Formula; Space group; Case; Functional; Remark; Volume [Å³/atom]
Li3Cr2MoO6; C2/m; -; r2SCAN; doubtful; 9.0
B4P2AsSb; P-4m2; -3% strain applied along the [001] axis; r2SCAN; -; 13.4
GaSbNAs; Pmn21; -; OFR2; -; 19.5
Zn2LaBaSr8; I4/mmm; -; WC; -; 39.6
P3S3O2; I4/mmm; -; HSE06+D3(BJ); -; 13.6
In2S2Te; Immm; -; optB88-vdW; -; 28.4
WSi; Amm2; -; r2SCAN; -; 14.8
LaSi2Ge3; Imm2; -; PET-OMAD-S (machine-learned potential); -; 19.4